{"formula": "bromoform (CHBr3)", "sg": "#173", "case": "at 4 GPa", "xc": "HSE06+D3", "change in cell volume [%]": -25.82}